Simulation summary

Calculations on BeMgSn2As4 (I-42m) with hybrid DFT (HSE06) yield an E_form of -0.31 eV atom⁻¹.
With rVV10, we obtain for GaInMo₂O₈ (No. 44) (remark: doubtful: it includes the strain energy of another functional's geometry) an E_form of -1.94 eV atom⁻¹.